DFT results

a shorted capacitor of polar (Pca21) ZrO2 (001) between W(110) electrodes (8 cation planes thick, bcc W strained to fit the film, abrupt single-domain model, polarization counted from cubic fluorite, with 1/2 O removed and 1/2 N added for each outermost cation at its top interface, polarized toward the top interface) was studied in PBEsol on r²SCAN+rVV10 geometries (remark: not checked against measurements; includes any change in the interface's reconstruction), where its energy change from the stoichiometric interface (relative to O2 and N2 at 0 K, uncorrected) equals 1.77 eV per O replaced.